Calculated properties

Within r2SCAN ΔSCF, the S_N-Be_B complex in c-BN (charge 0, atom: Be with 3 N at 1.61 Å and 1 S at 1.85 Å, part of the defect) (remark: such values missed their lab check, which had only other elements) is found to have a Be 1s XPS chemical shift vs. Be on the B site (q = -1) of 0.81 eV.